Calculated properties

## Zn3AsP (space group P21/m)
r2SCAN results
shear modulus G: 21.8 GPa
Young's modulus: 55.2 GPa
transverse contraction ratio: 0.27
mass per unit volume: 5.18 g/cc
bulk modulus: 33.4 GPa
universal elastic anisotropy index: 3.7

## SrLaMg2 (space group P4/mmm)
r2SCAN results
shear modulus G: 18.5 GPa
Young's modulus: 45.1 GPa
transverse contraction ratio: 0.22
mass per unit volume: 3.36 g/cc
bulk modulus: 26.6 GPa
universal elastic anisotropy index: 1.6